DFT results

formula	space group	method	remark	heat of formation [eV/atom]
tetragonal CdSn4SeTe4	I4mm	DFT-PBEsol	doubtful: it includes the strain energy of another functional's geometry	-0.29
tetragonal Sn2CGe	P-4m2	SevenNet-l3i5 (machine-learned potential)	-	0.58